amorphous silicon zirconium aluminum oxynitride (Zr/(Si+Zr+Al) = 0.22, Al/(Si+Zr+Al) = 0.16, N/(N+O) = 0.25)
functional: r²SCAN+rVV10
remark: a learned potential made the glass
density: 3.310 g/cm³
Young's modulus: 119.957 GPa
mean coordination of the cations: 4.464
mean bond length: 1.827 Å
formation energy: -2.592 eV/atom

amorphous Co0.67Fe0.21Hf0.12
functional: r2SCAN
remark: a learned potential made the glass; some cells are partly ordered
density: 9.78 g/cm³

amorphous As0.5Sb0.17Te0.33
functional: r²SCAN+rVV10
remark: a learned potential made the glass
density: 5.51 g/cm³

amorphous Zn42Sn37In21 oxide
functional: r²SCAN+rVV10
remark: a learned potential made the glass
density: 6.360 g/cm³
Young's modulus: 112.243 GPa
mean coordination of the cations: 5.198
mean bond length: 2.066 Å
formation energy: -1.695 eV/atom

amorphous Zr37Hf27Ti19La17 oxide
functional: r²SCAN+rVV10
remark: a learned potential made the glass
density: 6.45 g/cm³

amorphous Zr0.5Al0.19Si0.31
functional: r2SCAN
remark: a learned potential made the glass
density: 5.21 g/cm³

amorphous In0.5Mg0.3W0.2O1.65
functional: r²SCAN+rVV10
remark: a learned potential made the glass
density: 6.13 g/cm³

amorphous Al0.76La0.24O1.5
functional: r²SCAN+rVV10
remark: a learned potential made the glass
density: 4.124 g/cm³
Young's modulus: 114.880 GPa
mean coordination of the cations: 5.079
mean bond length: 2.043 Å
formation energy: -3.373 eV/atom